Li₂IrIn (space group F4̄3m), monocrystalline with (110) top facet, current flow along [11̄0], zero surface specularity by r²SCAN + a Boltzmann size-effect model (remark: not checked against measurements; its bulk resistivity comes from a calculation that missed its lab check) → electrical resistivity as a 5 nm thin film at 295 K 14.5 μΩ-cm, electrical resistivity as a 10 nm thin film at 295 K 11.3 μΩ-cm, electrical resistivity as a 20 nm thin film at 295 K 9.47 μΩ-cm
SrPt₃Al₂ (space group P6/mmm), (101̄1) surface orientation, in-plane transport direction orthogonal to [1̄21̄0], no grain boundaries, purely diffuse surface scattering by PBEsol + a Boltzmann size-effect model (remark: not checked against measurements; its bulk resistivity comes from a calculation that missed its lab check; the lattice has imaginary phonons at 295 K in one or more functionals) → electrical resistivity as a 5 nm thin film at 295 K 57.7 μΩ-cm, electrical resistivity as a 10 nm thin film at 295 K 38.4 μΩ-cm, electrical resistivity as a 20 nm thin film at 295 K 27.9 μΩ-cm